Simulation summary

According to PBEsol ΔSCF on r²SCAN+rVV10 geometries, a surface Ti atom (bonded to 5 O and H, and to C of the adsorbate; 0.7 Å below the adsorbate-free surface's top heavy atom) beside intact adsorbed AlEt3 on bare anatase TiO2(101) (coverage 0.86 per nm²) (remark: its lab check passed, but had no case like this; its calibration, in a metal, may not carry over; at best metastable, as a reacted form is lower; less sure, as electrons probably drifted into a level that the hole pulls down; less sure for a transition metal in a compound) has a BE(Ti 2p3/2) relative to E_vac of the surface prior to adsorption (single-line experimental calibration) of 462.73 eV.
According to PBEsol ΔSCF on r²SCAN+rVV10 geometries, a surface Ti atom (bonded to 5 N, and to B of the adsorbate; 0.1 Å below the adsorbate-free surface's top heavy atom) beside the adsorbed product of the step BCl3 → BCl2* + Cl* on bare TiN(100) (coverage 0.86 per nm²) (remark: its lab check passed, but had no case like this; its calibration, in a metal, may not carry over; the product may have lower forms) has a Ti 2p3/2 core-level binding energy relative to EF (calibrated against one experimental peak) of 454.64 eV.
At the PBEsol ΔSCF on r²SCAN+rVV10 geometries level, a surface Ti atom (bonded to 8 Si, and to N of the adsorbate; 0.2 Å above the adsorbate-free surface's top heavy atom) beside intact adsorbed Zr(NMe2)4 on bare C54-phase TiSi₂(001) (surface concentration Γ = 0.64 nm⁻²) (remark: its lab check passed, but had no case like this; the thin slab distorts; the surface is metastable, as it has a lower form; its calibration, in a metal, may not carry over; a bond of the surface opens) shows a Ti 2p3/2 core-level binding energy relative to EF (calibrated against one experimental peak) of 454.00 eV.